First-principles data

CaMgP2Se6, neutral Se vacancy in a sheet, 30-atom cell by AM05 → calculated widest gap in the density of states around EF 2.284 eV, calculated energy gap between occupied and unoccupied states 2.284 eV
cubic magnesium indium selenide in Fd3̄m by HSEsol → calculated widest gap in the density of states around EF 1.860 eV, calculated energy gap between occupied and unoccupied states 1.860 eV
orthorhombic Ca1 O5 V2 in Pmmn, Fe substituting for Ca, 1-in-4 replacement by HSE06 hybrid DFT (remark: not the ground state) → calculated widest gap in the density of states around EF 2.787 eV, calculated energy gap between occupied and unoccupied states 2.787 eV, total magnetization of the cell 12 μ_B, maximum spin magnetic moment on a single atom 3.700 μ_B
monoclinic N6 Zn1 in C2, Cl substituting for Zn, dopant: Cl, 25% by r²SCAN+D3(BJ)-ATM → calculated widest gap in the density of states around EF 2.337 eV, calculated energy gap between occupied and unoccupied states 0.021 eV
trigonal In3 S1 Se2 in P3m1 by SG4 → calculated widest gap in the density of states around EF 0.480 eV, calculated energy gap between occupied and unoccupied states 0.480 eV
monoclinic As3 Be2 P1 Sn2 in C2, Pb substituting for Sn, dopant: Pb, 6.25% by HISS → calculated widest gap in the density of states around EF 1.592 eV, calculated energy gap between occupied and unoccupied states 1.592 eV
rhombohedral magnesium carbodiimide in R3̄m by rMS-RPBEl → calculated widest gap in the density of states around EF 4.303 eV, calculated energy gap between occupied and unoccupied states 4.303 eV
K2NaLiTe2 in P-4m2 by HSE06 hybrid DFT → calculated widest gap in the density of states around EF 3.026 eV, calculated energy gap between occupied and unoccupied states 3.026 eV